According to r²SCAN, static, by perturbation theory, Cs8Zn3BeTi4O16 (Pm) has a maximum co-polarised NLO coefficient d in the static limit of 4.55 pm/V and a powder average of the second-order non-linear coefficient d at zero frequency of 2.62 pm/V. According to r2SCAN, CaBeB₂O₅ (C2, No. 5) has an enthalpy of formation of -2.86 eV atom⁻¹. At the r2SCAN level, Cu₆Sn₅ (C2/c, No. 15) shows a spin polarization of the current (negative for minority spin) of 0.00 %, a lowest Drude plasma frequency in any crystal direction of 5.50 eV, a maximum directional plasma frequency ωp,max of 6.12 eV, an electron mean free path–resistivity product λρ_0 of 13.3 10⁻¹⁶ Ω m², a resistivity–mean free path product along the most favorable axis of 12.1 10⁻¹⁶ Ω m² and a resistivity–mean free path product along the least favorable axis of 14.0 10⁻¹⁶ Ω m². At the HSE06 level, Tb₃Cu₃Sb₄ (I4̄3d, No. 220) (remark: 4f levels left out) shows a calculated band-gap energy of 0.58 eV.